DFT results

GeSe2 (P42/nmc) by r2SCAN+rVV10 → V/N 25.6 Å³/atom